Computed values

rhombohedral samarium
functional: optB88-vdW
remark: 4f moments left out
spin moment at the Sm site: 0.00 Bohr magnetons
measured: ordered moment 0.1 μB (rhombohedral, for Sm)